{"compound": "surface reaction MoOCl_ads → MoO_ads + Cl_ads on single-crystal Mo(110)", "method": "harmonic transition-state theory on RPBE//rev-vdW-DF2", "log10 k_fwd (s⁻¹) at 200 °C": 7.9, "log10 k_fwd (s⁻¹) at 300 °C": 8.7, "log10 k_fwd (s⁻¹) at 400 °C": 9.3, "log10(k_rev/s⁻¹) at 300 °C, per site at unit coverages": 10.9}
{"compound": "CNC(CH2)NC* dissociation into CH2CNC* and CN* on Rh(111)", "method": "harmonic transition-state theory on r²SCAN+rVV10//rev-vdW-DF2", "remark": "the same calculation in rev-vdW-DF2 missed its lab check on barriers; the slab's lower magnetic state isn't used", "log10 k_fwd (s⁻¹) at 200 °C": 1.8, "log10 k_fwd (s⁻¹) at 300 °C": 3.7, "log10 k_fwd (s⁻¹) at 400 °C": 5.0, "log10(k_rev/s⁻¹) at 300 °C, per site at unit coverages": 4.9}
{"compound": "reaction AlCpI* → AlI* + (Cp)* on Al/Rh-terminated RhAl(110)", "method": "harmonic transition-state theory on r²SCAN+rVV10//rev-vdW-DF2", "remark": "the same calculation in rev-vdW-DF2 missed its lab check on barriers", "log10 k_fwd (s⁻¹) at 200 °C": 9.4, "log10 k_fwd (s⁻¹) at 300 °C": 10.2, "log10 k_fwd (s⁻¹) at 400 °C": 10.7, "log10(k_rev/s⁻¹) at 300 °C, per site at unit coverages": 10.6}
{"compound": "the reaction CH2NH* → CH2* + NH* on N/Ti-terminated TiN(100)", "method": "harmonic transition-state theory on rev-vdW-DF2", "remark": "this method missed its lab check on barriers; the barrier may be too low, as DFT didn't follow the whole path", "log10 k_fwd (s⁻¹) at 200 °C": -5.4, "log10 k_fwd (s⁻¹) at 300 °C": -2.1, "log10 k_fwd (s⁻¹) at 400 °C": 0.2, "log10(k_rev/s⁻¹) at 300 °C, per site at unit coverages": 7.6, "log₁₀ of the surface reaction probability per collision from the gas phase at 300 °C": -9.9}
{"compound": "AlH(CH3)* -> Al(CH3)* + H* on γ-TiAl(110) with Al termination", "method": "harmonic transition-state theory on r²SCAN+rVV10//rev-vdW-DF2", "remark": "the same calculation in rev-vdW-DF2 missed its lab check on barriers; no saddle, as the path falls straight to the products; the slab's lower magnetic state isn't used", "log10 k_fwd (s⁻¹) at 200 °C": 12.4, "log10 k_fwd (s⁻¹) at 300 °C": 12.5, "log10 k_fwd (s⁻¹) at 400 °C": 12.5, "log10(k_rev/s⁻¹) at 300 °C, per site at unit coverages": 6.9}
{"compound": "reaction Ru(PhEt)(chd)* → Ru(cyclo[CH2CHCHCHCHCH])(PhEt)* + H* on Ru(0001) precovered with 0.6 PhEt per nm²", "system": "1.59 nm² cell, PhEt: ethylbenzene, chd: 1,3-cyclohexadiene", "method": "harmonic transition-state theory on RPBE//rev-vdW-DF2", "remark": "may be too fast, as any rise to the separated fragments isn't counted; the reactant is unbound in this method, so this means little", "log10 k_fwd (s⁻¹) at 200 °C": 8.4, "log10 k_fwd (s⁻¹) at 300 °C": 9.2, "log10 k_fwd (s⁻¹) at 400 °C": 9.7}
{"compound": "CH2NH2* → CH2NH* + H* on the Sc/Si-terminated ScSi(010) surface (lattice constants c < a < b)", "method": "harmonic transition-state theory on optB88-vdW//rev-vdW-DF2", "remark": "the same calculation in rev-vdW-DF2 missed its lab check on barriers", "log10 k_fwd (s⁻¹) at 200 °C": 3.6, "log10 k_fwd (s⁻¹) at 300 °C": 5.3, "log10 k_fwd (s⁻¹) at 400 °C": 6.4, "log10(k_rev/s⁻¹) at 300 °C, per site at unit coverages": 2.7}
{"compound": "surface reaction TaBr2_ads + H_ads → TaBr_ads + HBr_ads on Si-terminated TaSi2(10-12)", "method": "harmonic transition-state theory on r²SCAN+rVV10//rev-vdW-DF2", "remark": "the same calculation in rev-vdW-DF2 missed its lab check on barriers", "log10(kf/s⁻¹) at 200 °C, per site at unit coverages": -4.1, "log10(kf/s⁻¹) at 300 °C, per site at unit coverages": -1.1, "log10(kf/s⁻¹) at 400 °C, per site at unit coverages": 1.0, "log10(k_rev/s⁻¹) at 300 °C, per site at unit coverages": 11.6}